[r²SCAN] orthorhombic YTiN (space group Pmmn, No. 59): energy of formation = -1.31 eV/atom
[r²SCAN+U] monoclinic BaFe2TiO6 (space group C2, No. 5): energy of formation = -2.52 eV/atom